DFT results

| crystal | symmetry | system | method | remark | work function [eV] |
|---|---|---|---|---|---|
| Ti2Co2Cu (1 0 0) | P4/mbm, No. 127 | 10.0 Å slab | hybrid DFT (HSE06) | - | 3.87 |
| Pt6Ni5Al | C2/m | (100) surface, 19.4 Å film | DFT (PBEsol) | - | 5.39 |
| Mg4PdBi (0 0 1) | C2/c, No. 15 | 7.9 Å slab | TM | - | 3.85 |
| La2Sb (0 0 1) | Pnma, No. 62 | 5.2 Å slab | HSE12 | - | 2.81 |
| Sc2PtSn | P21/m | (010) surface, 6.6 Å film | r2SCAN+SOC | - | 3.78 |
| Sr2MgZn (11-20) | R3m, No. 160 | 4.7 Å slab | DFT (r2SCAN) | - | 2.71 |
| Ca3Cu2Al7 (1 0 0) | C2/m, No. 12 | 4.5 Å slab | DFT (PBEsol) | - | 3.75 |
| Pt2Ni (0 0 1) | I41/amd, No. 141 | 22.8 Å slab | r2SCAN+rVV10 | - | 5.48 |
| Nb2TiMoC4 (1 0 0) | I-4m2, No. 119 | 11.0 Å slab | HISS | - | 3.77 |
| La6SbTe3S2 (0 1 0) | C2/m, No. 12 | 13.0 Å slab | hybrid DFT (HSE06) | - | 2.36 |
| TaBSe | R-3m, No. 166 | sheet, number of layers: 1 | r2SCAN+D3(BJ) | doubtful | 4.84 |
| LuCd | - | (110) film, about 13 Å thick | WC | - | 3.40 |
| Ag4CuS2 (0001) | R-3m, No. 166 | 7.1 Å slab | DFT (PBEsol) | - | 4.62 |
| ScZr2Zn6 (10-10) | P6/mmm, No. 191 | 19.2 Å slab | DFT (PBEsol) | - | 4.39 |
| ZrRuIn | Cmcm | (110) surface, 8.1 Å film | r2SCAN+SOC | - | 3.32 |
| NiCuAl (0 1 0) | Cmcm, No. 63 | 17.6 Å slab | N12 | - | 4.47 |